Computed values

Crystal  Symmetry  System  Functional  Remark  Result  measured
Sc4AsSb2Bi  #10  ε_biax = -2.4% in the (001) plane  r2SCAN  -  longest distance from Sb to its first shell of neighbours 2.976 Å; strain normal to the (001) plane 2.238 %  -
ZnO  #156  -  PBEsol  doubtful  static dielectric constant 11  ZnO (P63mc): static permittivity = 9 (300 K, bulk material)